{"compound": "rhombohedral Ti13Sc3C8", "space_group": "R-3m", "system": "element: C, hole: whole", "method": "r²SCAN, with a whole hole", "first inflection of the C K edge with a whole hole [eV]": 282.1, "first peak of the C K edge with a whole hole [eV]": 285.9, "cross-section at the first peak of the C K edge with a whole hole [Mb]": 3.028, "tallest peak of the C K edge with a whole hole [eV]": 285.9}